Zr2TaC2 [C2/c]; r2SCAN meta-GGA; partial DOS of Zr 4d states at E_F per eV and Zr atom: 0.45; partial DOS of Ta 5d states at E_F per eV and Ta atom: 0.47; partial DOS of C 2p states at E_F per eV and C atom: 0.091
petříčekite (CuSe2); r2SCAN meta-GGA; partial DOS of Cu 3d states at E_F per eV and Cu atom: 0.38; partial DOS of Se 4p states at E_F per eV and Se atom: 0.48
La6CoPt2Br3 [C2/m]; r²SCAN+rVV10; partial DOS of La 5d states at E_F per eV and La atom: 0.92; partial DOS of La 4f states at E_F per eV and La atom: 0.11; partial DOS of Co 3d states at E_F per eV and Co atom: 0.12; partial DOS of Pt 5d states at E_F per eV and Pt atom: 0.046; partial DOS of Br 4p states at E_F per eV and Br atom: 0.043
C14 Laves phase TbTc2; r2SCAN meta-GGA; partial DOS of Tb 5d states at E_F per eV and Tb atom: 0.47; partial DOS of Tc 4d states at E_F per eV and Tc atom: 1.30
Sr2Ca2In2N [I41/amd]; r2SCAN meta-GGA; partial DOS of Sr 4d states at E_F per eV and Sr atom: 0.46; partial DOS of Ca 3d states at E_F per eV and Ca atom: 0.16; partial DOS of In 5s states at E_F per eV and In atom: 0.005; partial DOS of In 5p states at E_F per eV and In atom: 0.77; partial DOS of N 2p states at E_F per eV and N atom: 0.041
Ti4V3Ni5 [Amm2]; r2SCAN meta-GGA; partial DOS of Ti 3d states at E_F per eV and Ti atom: 1.08; partial DOS of V 3d states at E_F per eV and V atom: 1.05; partial DOS of Ni 3d states at E_F per eV and Ni atom: 0.63
LaY2Pt2AgIn3 [Amm2]; r2SCAN meta-GGA; partial DOS of In 5p states at E_F per eV and In atom: 0.49
TiAuGa [Immm]; r2SCAN meta-GGA; partial DOS of Ti 3d states at E_F per eV and Ti atom: 0.98; partial DOS of Au 5d states at E_F per eV and Au atom: 0.086; partial DOS of Ga 4s states at E_F per eV and Ga atom: 0.014; partial DOS of Ga 4p states at E_F per eV and Ga atom: 0.16